{"formula": "Al/Cl co-substituted polar orthorhombic ZrO₂, Al at 3.12% of the cation sublattice and Cl at 1.56% of the anion sublattice", "case": "stress-free boundary conditions, one quasirandom Zr₃₁AlO₆₃Cl simulation cell, whole-cell polarization switching that swaps polar and spacer layers", "xc": "HSE06 on r2SCAN+rVV10 geometries", "calculated band gap (at the transition state) [eV]": 5.70}
{"formula": "barium and molybdenum co-doped tetragonal-phase HfO₂ (P42/nmc), at 3.12% and 3.12% of cation sites, respectively", "case": "zero external stress, random alloy modelled by one Hf₃₀BaMoO₆₄ SQS", "xc": "DFT-r2SCAN", "remark": "the same calculation in r2SCAN+rVV10 missed its lab check; the tetragonal cell is distorted, and is tetragonal only on average; linear only in small fields; functionals disagree widely", "mean static permittivity (at fixed strain)": 54.3, "lowest principal static permittivity (at fixed strain)": 19.8, "middle principal static permittivity (at fixed strain)": 66.0, "highest principal static permittivity (at fixed strain)": 77.2}
{"formula": "copper dialuminide", "sg": "I4/mcm", "case": "vacancy-assisted niobium migration, occupying the Al lattice site, associated with a missing Al atom", "xc": "optB86b-vdW on r2SCAN geometries", "remark": "the same calculation in r2SCAN missed its lab check", "activation energy of diffusion at a fixed vacancy concentration [eV]": 0.68}
{"formula": "tetragonal P4mm BaTiO₃ (001) grown on a SrO-terminated SrRuO₃(001) bottom electrode and capped with a Pd(001) top electrode, in short circuit", "case": "17 cation planes ending in TiO₂, cubic perovskite SrRuO₃ and fcc Pd electrodes coherently matched to the film, abrupt single-domain model, P pointing from the top interface toward the bottom", "xc": "RPBE on r2SCAN+rVV10 geometries", "remark": "not checked against measurements; sensitive to spin; a band edge is near the Fermi level in r2SCAN+rVV10, so carriers may spill into the film", "out-of-plane electric field in the film (negative if it opposes the polarization) [MV/cm]": -1.2}
{"formula": "the reaction Al(CH3)2Cl* → Al(CH3)Cl* + CH3* on Al/Sc-terminated Al3Sc(111) precovered with 3.0 (Cp) per nm²", "case": "2.03 nm² cell", "xc": "harmonic transition-state theory on RPBE//rev-vdW-DF2", "remark": "the surface itself rearranges; may include a further rebuilding of the surface; may be too fast, as any rise to the separated fragments isn't counted; the reactant is unbound in this method, so this means little", "log10 of the forward rate constant in s⁻¹ (200 °C)": 0.2, "log10 of the forward rate constant in s⁻¹ (300 °C)": 2.2, "log10 of the forward rate constant in s⁻¹ (400 °C)": 3.7}
{"formula": "alpha-quartz germanium oxide", "case": "yttrium at the germanium position, charge state 0, total spin 1/2, approximate point group C1", "xc": "DFT-HSE06", "remark": "a lower, rearranged state exists", "net spin on all the Ge atoms [electrons]": -0.01, "net spin on all the O atoms [electrons]": 1.02, "net spin on all the Y atoms [electrons]": -0.01}
{"formula": "a single Au adatom on Pt(100)", "xc": "r2SCAN+rVV10", "energy change on exchange with a surface atom [eV]": 0.348}
{"formula": "aluminum trifluoride", "case": "Al recoil, 176-atom α-AlF₃ supercell at 0 K, 6-fold F-coordinated recoil atom, direction ≈ [112̄0] + 3°, 38° to the nearest bond, b = 0.2 Å for the Al atom 4.8 Å ahead, one trajectory, T_recoil = 61.6 eV", "xc": "r2SCAN molecular dynamics", "kinetic energy of the struck atom (at 406.91 fs) [eV]": 0.14, "kinetic energy of the struck atom (at 607.14 fs) [eV]": 0.04}
{"formula": "gaseous zirconium tetrabromide (ZrBr4)", "case": "Br atom (bonded to Zr; one of 4 alike), one molecule in free space", "xc": "all-electron r2SCAN ΔSCF on r2SCAN+rVV10 geometries", "remark": "its lab check passed, but lacked some of these elements", "core-level Br 3d5/2 binding-energy shift (relative to Br bonded to H in gaseous HBr) [eV]": -1.25}
{"formula": "Mn at the Σ13 (431)[-111] symmetric tilt grain boundary in bcc Mo", "case": "substituting for Mo, 3.95 solute atoms per nm²", "xc": "DFT-PBEsol", "remark": "the functionals differ on the solute's moment", "magnetic moment of the Mn solute [μB]": 1.07}
{"formula": "Si₂H₆ on pristine rutile-type TiO₂(110)", "case": "not dissociated, surface concentration 0.87E14 cm-2", "xc": "HSE06-D3//r2SCAN+rVV10", "remark": "not checked against measurements; depends on the slab's thickness; at best metastable, as a reacted form is lower in r2SCAN+rVV10", "adsorption energy (negative if bound) [eV]": -0.87}
{"formula": "outward diffusion of H at the ferromagnetic Ni(111) surface", "case": "the most weakly bound atom of an adsorbed layer of 14.7 H atoms/nm² (7 per cell), with the others left on the surface, from its most stable site up to 2.15 Å deep to that on the surface, no tunneling", "xc": "r2SCAN+rVV10 + harmonic transition-state theory on rescaled rev-vdW-DF2 geometries and vibrations", "remark": "not checked against measurements; the saddle leads to a state with another adatom moved", "log10 of the rate constant in s⁻¹ (200 °C)": 10.5, "log10 of the rate constant in s⁻¹ (300 °C)": 11.0, "log10 of the rate constant in s⁻¹ (400 °C)": 11.3}